Within GGA-PBEsol, Sn₈Nb₃Ta (P422, tetragonal) is found to have a polycrystalline longitudinal sound velocity of 4.546 km/s, a polycrystalline transverse sound velocity of 2.523 km/s and an elastic Debye temperature θD of 299.2 K.

RhCoNb₆ (Pm3̄, cubic) was studied in GGA-PBEsol, where its polycrystalline longitudinal sound velocity equals 6.029 km/s, its polycrystalline transverse sound velocity equals 3.139 km/s and its elastic Debye temperature θD equals 413.1 K.

Within GFN1-xTB (tight binding), B₃AlNAsP₂ (Pm, monoclinic) is found to have a polycrystalline longitudinal sound velocity of 8.578 km/s, a polycrystalline transverse sound velocity of 5.077 km/s and an elastic Debye temperature θD of 724.1 K.

Within MACE-MPA-0 (machine-learned potential), GaPdY₂ (Fm3̄m, cubic) is found to have a polycrystalline longitudinal sound velocity of 4.202 km/s, a polycrystalline transverse sound velocity of 2.142 km/s and an elastic Debye temperature θD of 252.6 K.

PbSnGa₂Mg₈ (I4/mmm, tetragonal) was studied in GGA-PBEsol, where its polycrystalline longitudinal sound velocity equals 4.475 km/s, its polycrystalline transverse sound velocity equals 2.563 km/s and its elastic Debye temperature θD equals 293.4 K.

Within GGA-PBEsol, CuAgEuGe₂ (F222, orthorhombic) is found to have a polycrystalline longitudinal sound velocity of 4.176 km/s, a polycrystalline transverse sound velocity of 2.303 km/s and an elastic Debye temperature θD of 288.5 K.

Co3Ni8 (C2/m) was studied in GGA-PBEsol, where its polycrystalline longitudinal sound velocity equals 6.448 km/s, its polycrystalline transverse sound velocity equals 3.533 km/s and its elastic Debye temperature θD equals 537.4 K.

Co5Pt2 (C2/m) was studied in GGA-PBEsol, where its polycrystalline longitudinal sound velocity equals 5.342 km/s, its polycrystalline transverse sound velocity equals 2.788 km/s and its elastic Debye temperature θD equals 406.7 K.

ZnYMgCa (F4̄3m, cubic) was studied in SevenNet-l3i5 (machine-learned potential), where its polycrystalline longitudinal sound velocity equals 4.159 km/s, its polycrystalline transverse sound velocity equals 2.224 km/s and its elastic Debye temperature θD equals 249.8 K.

Within GGA-PBEsol, In₃Cd₂ZnP₃Se₃ (Cm, monoclinic) is found to have a polycrystalline longitudinal sound velocity of 4.272 km/s, a polycrystalline transverse sound velocity of 2.203 km/s and an elastic Debye temperature θD of 248.7 K.

Ga₂Zn₃MgY₆ (Cm, monoclinic) was studied in GGA-PBEsol, where its polycrystalline longitudinal sound velocity equals 4.519 km/s, its polycrystalline transverse sound velocity equals 2.549 km/s and its elastic Debye temperature θD equals 299.1 K.

Within GGA-PBEsol, CuCdSi₂P₄ (I4̄, tetragonal) is found to have a polycrystalline longitudinal sound velocity of 5.763 km/s, a polycrystalline transverse sound velocity of 2.675 km/s and an elastic Debye temperature θD of 335.3 K.

Ba2CaRuO6 (Fm-3m) was studied in SevenNet-0 (machine-learned potential) (remark: not the ground state), where its polycrystalline longitudinal sound velocity equals 5.426 km/s, its polycrystalline transverse sound velocity equals 2.941 km/s and its elastic Debye temperature θD equals 395.7 K.

Within CHGNet 0.3.0 (machine-learned potential), rock-salt NaH is found to have a polycrystalline longitudinal sound velocity of 5.809 km/s, a polycrystalline transverse sound velocity of 2.838 km/s and an elastic Debye temperature θD of 393.3 K.

Within GGA-PBEsol, NiPt₆Co₅ (Immm, orthorhombic) is found to have a polycrystalline longitudinal sound velocity of 5.049 km/s, a polycrystalline transverse sound velocity of 2.745 km/s and an elastic Debye temperature θD of 388.4 K.

Within GGA-PBEsol, Ga₂In₃P₅ (C2, monoclinic) is found to have a polycrystalline longitudinal sound velocity of 5.197 km/s, a polycrystalline transverse sound velocity of 2.921 km/s and an elastic Debye temperature θD of 339.8 K.

Within LDA, TaZrBa₂O₆ (Fm3̄m, cubic) is found to have a polycrystalline longitudinal sound velocity of 6.430 km/s, a polycrystalline transverse sound velocity of 3.556 km/s and an elastic Debye temperature θD of 492.9 K.

Within PET-OMAD-S (machine-learned potential), Ga3Al3Sb2PAs3 (Cm) is found to have a polycrystalline longitudinal sound velocity of 4.887 km/s, a polycrystalline transverse sound velocity of 2.777 km/s and an elastic Debye temperature θD of 318.2 K.

Within GGA-PBEsol, ZnBe₃TeS₃ (R3m, rhombohedral) is found to have a polycrystalline longitudinal sound velocity of 6.138 km/s, a polycrystalline transverse sound velocity of 3.536 km/s and an elastic Debye temperature θD of 452.3 K.

Pd₂CoFeAsP (I2₁2₁2₁, orthorhombic) was studied in GGA-PBEsol, where its polycrystalline longitudinal sound velocity equals 5.322 km/s, its polycrystalline transverse sound velocity equals 2.350 km/s and its elastic Debye temperature θD equals 336.8 K.

Within BEEF-vdW, cubic antiperovskite Ca3GeO (Pm-3m) is found to have a polycrystalline longitudinal sound velocity of 6.063 km/s, a polycrystalline transverse sound velocity of 3.861 km/s and an elastic Debye temperature θD of 453.8 K.

Within GGA-PBEsol, Mn₂TaHf (P4/mmm, tetragonal) is found to have a polycrystalline longitudinal sound velocity of 4.982 km/s, a polycrystalline transverse sound velocity of 2.604 km/s and an elastic Debye temperature θD of 355.9 K.

Rh₂Y₅O₁₂ (C2/m, monoclinic) was studied in r²SCAN, where its polycrystalline longitudinal sound velocity equals 6.766 km/s, its polycrystalline transverse sound velocity equals 3.537 km/s and its elastic Debye temperature θD equals 500.0 K.

Within SevenNet-0 (machine-learned potential), Ga₆NiLa₂ (Fm3̄m, cubic) is found to have a polycrystalline longitudinal sound velocity of 4.047 km/s, a polycrystalline transverse sound velocity of 1.838 km/s and an elastic Debye temperature θD of 227.6 K.

Within GGA-PBEsol, Ag₅PtNi₂ (Cmmm, orthorhombic) is found to have a polycrystalline longitudinal sound velocity of 4.244 km/s, a polycrystalline transverse sound velocity of 1.970 km/s and an elastic Debye temperature θD of 268.7 K.

Within r²SCAN, rock-salt CaTe is found to have a polycrystalline longitudinal sound velocity of 4.204 km/s, a polycrystalline transverse sound velocity of 2.488 km/s and an elastic Debye temperature θD of 256.8 K.

In5GaAl4P6Sb4 (Cm) was studied in PET-OMat-S (machine-learned potential), where its polycrystalline longitudinal sound velocity equals 4.531 km/s, its polycrystalline transverse sound velocity equals 2.491 km/s and its elastic Debye temperature θD equals 275.1 K.

Within r²SCAN, Zn₂Ni₂SrBaGe₄ (C222, orthorhombic) is found to have a polycrystalline longitudinal sound velocity of 4.175 km/s, a polycrystalline transverse sound velocity of 2.273 km/s and an elastic Debye temperature θD of 280.7 K.

Within GGA-PBEsol, Cu₆Pt₂Mn (C2/m, monoclinic) (remark: not the ground state) is found to have a polycrystalline longitudinal sound velocity of 4.677 km/s, a polycrystalline transverse sound velocity of 2.261 km/s and an elastic Debye temperature θD of 326.8 K.

GaCoRuZr (F4̄3m, cubic) was studied in PET-OMat-S (machine-learned potential), where its polycrystalline longitudinal sound velocity equals 5.625 km/s, its polycrystalline transverse sound velocity equals 2.972 km/s and its elastic Debye temperature θD equals 402.9 K.

Al₃ZnEu (F222, orthorhombic) was studied in GGA-PBEsol, where its polycrystalline longitudinal sound velocity equals 4.962 km/s, its polycrystalline transverse sound velocity equals 2.955 km/s and its elastic Debye temperature θD equals 360.5 K.

Within MACE-MPA-0 (machine-learned potential), SnInRh₂ (I4/mmm, tetragonal) (remark: doubtful: it relaxed to a cell whose proportions differ from the given one's by over 8%) is found to have a polycrystalline longitudinal sound velocity of 3.753 km/s, a polycrystalline transverse sound velocity of 1.343 km/s and an elastic Debye temperature θD of 176.2 K.